Simulation summary

When H adsorbed on clean Pt(111), coverage 11.2 nm⁻² (cell area 0.80 nm²) is calculated with r2SCAN+rVV10 (remark: from a provisional projection; r2SCAN+rVV10's magnetism here may be an artefact), the average ICOHP(H–Pt) (added H at fcc site, bound to 3 Pt) is -1.68 eV and the mean hydrogen–platinum bond order from ICOBI for added hydrogen bound to 3 platinum atoms in a face-centered cubic hollow site is 0.23.